First-principles data

Compound & System & Theory & Substitution energy [eV] \\
\hline
zinc-blende gallium monoarsenide & tungsten dopant on a gallium site (W_Ga), substitution level 1/16 & GGA-PBEsol & 3.6 \\